Simulation summary

## a-InGaZnO4 at a low density of 4.75 g/cm³, O atom (neighbours Ga at 1.79 Å (which has 4 O), Zn at 1.90 Å (4 O), Zn at 1.92 Å (4 O)), defect-free, quenched sample 4, 1 eV broadening, energy scale calibrated to ZnO's measured peak
LAK with a full core hole on r2SCAN geometries results
remark: not checked against measurements; a learned potential made the glass
O K-edge absorption intensity at the top of peak 1 of 2 (as a cross section): 0.88 Mb
oxygen K-edge photoabsorption cross section at peak 2 of 2: 0.66 Mb